Within BEEF-vdW, a (100) thin film of Co3PtNi2 (roughly 11 angstroms thick, using the ordered phase's crystallographic axes) is found to have a magnetization M of 1.16 Bohr magnetons per atom. Within MS-B86bl, a neutral Al vacancy (next to 8 Ru) in Ru2RhAl3 in P4/mmm (24-atom cell) is found to have an average DOS within approximately ±0.4 eV of the Fermi level of 0.743 states/eV per atom.